Q: What does r²SCAN give for ZnAu5Y6 (Cmmm)?
A: The states at the Fermi level is 0.51 per eV per atom.

Q: What does r²SCAN give for Pd2Hf (I4/mmm)?
A: The mean interband ε2 from 800 to 2500 nm is 21.

Task: estimate the r2SCAN+rVV10 result for InAgI2 (C2/m).
Answer: electron mass (along b) 0.32 m_e, electron mass (at 5° from the normal to the bc plane) 0.37 m_e and electron mass (at 5° from c) 0.92 m_e

Task: estimate the r²SCAN result for RhTiP (Pnma).
Answer: colour CIELAB (L*) 78, colour CIELAB (a*) -1, colour CIELAB (b*) 1 and colour CIELAB (C*) 1

Task: estimate the r²SCAN result for ZnBaF4 (Cmc21).
Answer: electron density of states mass 0.53 m_e, effective density of conduction states at 300 K 9.7e+18 per cm³, distance to the next conduction band 2.12 eV, hole mass 4.6 m_e, hole density of states mass 15 m_e and effective density of valence states at 300 K 1.4e+21 per cm³

Q: What does r2SCAN+U shifted to the HSE06 gap give for Cr2Sr2RbF11 (I4/mmm)?
A: The refractive index at 589 nm (across c) is 1.49 and the refractive index at 589 nm (along c) is 1.48.

Task: estimate the r²SCAN result for Sr2RuAgN (P4/mmm).
Answer: absorption of a small sphere in water (400 to 700 nm) 30 μm²/μm³ and absorption of a small sphere in water (700 to 1350 nm) 7.2 μm²/μm³

Q: What does r²SCAN give for Pt5Pd5V2 (C2/m)?
A: The volume is 14.7 Å³ per atom.

Q: What does r2SCAN+U shifted to the HSE06 gap give for CoZn2TeO6 (C2/c)?
A: The refractive index at 589 nm (perpendicular to the bc plane) is 1.98, the refractive index at 589 nm (along b) is 2.03 and the refractive index at 589 nm (along c) is 2.04.

Q: What does r2SCAN+rVV10 give for Tl2PbTe2O6 (R-3m)?
A: The volume is 19.7 Å³ per atom.

Q: What does r²SCAN give for IrRu (Pmma)?
A: The interband ε2 (0.5 eV) is 64, the interband ε2 (0.75 eV) is 45, the interband ε2 (1 eV) is 37, the interband ε2 (1.25 eV) is 42, the interband ε2 (1.5 eV) is 38 and the interband ε2 (2 eV) is 38.

Task: estimate the r²SCAN result for IrPbLi2Cl8 (P2/m).
Answer: formation energy -1.23 eV per atom